First-principles data

* trigonal Al-Ag-Cu compound AlAgCu₂ in P-3m1: PBEsol formation energy -0.02 eV per atom
* rhombohedral Rb₃Lu₂P₃ (rubidium lutetium phosphide) in R-3m: WC density of states N(E) averaged over approximately E_F ± 0.2 eV 0.433 states/eV per atom
* trigonal Ag-Ni-Sn compound AgNiSn₂ in P-3m1: PBEsol (remark: doubtful: it includes the strain energy of another functional's geometry) formation energy -0.15 eV per atom
* orthorhombic GaAl₂Sb₂As in Imm2, +1% equibiaxial strain in (001): PW91 volume 28.2 A^3/atom